{"formula": "AlAs", "sg": "F4̄3m, cubic", "case": "in uniaxial strain normal to (110), lateral lattice held", "xc": "RPBE", "σ_true at 1.2% tensile strain [GPa]": 1.44, "σ_true at 3% tensile strain [GPa]": 3.42, "σ_true at 6% tensile strain [GPa]": 6.32, "σ_true at 9% tensile strain [GPa]": 8.70, "σ_true at 12% tensile strain [GPa]": 10.6, "σ_true at 15% tensile strain [GPa]": 12.0}